Within PBEsol+DMFT at 600 K with a fixed double counting, CoIn5Ni8 [Amm2] (double counting: fixed, kelvin: 600) is found to have a share of the density of states projected onto magnetic ions at the poorer gap edge in dynamical mean-field theory (0 if there is no gap or a wide band sets it) of 0.0 %. OsTa [Pm-3m] was studied in r2SCAN, where its mass density equals 19.35 g cm⁻³, its cohesive energy Ec equals 8.29 eV per atom and its density of states at the Fermi level equals 1.11 per eV per atom. Y3RuAl5 [P-62m] was studied in r2SCAN, where its ΔHf equals -0.58 eV per atom. Within r2SCAN, HoNaO2 [R3m] (remark: 4f moments left out) is found to have a magnetic moment per atom of 0.00 μ_B/atom.